DFT results

15R-zinc sulphide, -1.5% axial strain in the [1-100] direction | r2SCAN | static dielectric constant 8.4 [lab value: unstrained ZnS (F-43m): static permittivity = 8 (polycrystal, hot-pressed, at 8.5-12 GHz)]
Nb4Rh4SbSn3 in No. 215, -0.5% isotropic strain within the (111) plane | PBEsol | lowest optical phonon at the zone centre (negative if imaginary) 77.23 cm⁻¹
BaBiFZn in No. 129 | r2SCAN (remark: without LO-TO splitting) | highest zone-center phonon 225 cm-1
AuBa2P in No. 225 | WC | hole mass (harmonic mean over directions) 0.243 m_e
Pt4Zn3Al in I4/mmm | PBEsol | lowest optical phonon at the zone centre (negative if imaginary) 71.02 cm⁻¹
I2IrO in No. 71 | optB88-vdW (remark: without LO-TO splitting) | highest zone-center phonon 774 cm-1
Au2CdS4Si in No. 121 | HSE06 | density 6.262 g/cm³ | mean distance to the nearest neighbour 2.290 Å | lattice constant a 5.604 Å | lattice constant c 11.19 Å | mean distance from Au to its 4 nearest neighbours 2.513 Å
NiCuSn4 in P4/mmm | HSE06 | computed band gap 0.00 eV
Ag2BeGeSeTe3 in No. 1, +1.5% isotropic strain within the (001) plane | PBEsol (remark: without LO-TO splitting) | highest zone-center phonon 470 cm-1
3R-MoSe2 in R3m, -2% uniaxial strain along [11-20] | GFN1-xTB (tight binding) (remark: doubtful: it relaxed to a cell whose proportions differ from the given one's by over 8%) | volume 19.9 Å³/atom
AsGaIn2Sb2 in No. 156, +1.5% (0001) biaxial strain, out-of-plane dimension fixed | HSE06 | computed band gap 0.00 eV
Ba2Ga3Si in No. 191 | PBEsol | computed band gap 0.00 eV
CaGeRu2Si in No. 107 | HISS | computed band gap 0.00 eV
InSiTe4TlZn in No. 23, +1.5% uniaxial deformation along [100], cell otherwise fixed | PBEsol | energy relative to the unstrained cell 1.318 meV/atom | uniaxial stress, positive in tension 0.962 GPa
silicon dioxide (SiO2) in No. 182, [11-20]–[1-100] shear strain: +1.12% | WC | energy relative to the unstrained cell -1.897 meV/atom | shear stress 0.539 GPa
BiCd2O6Y in No. 146 | MACE-MPA-0 (machine-learned potential) | volume 14.5 Å³/atom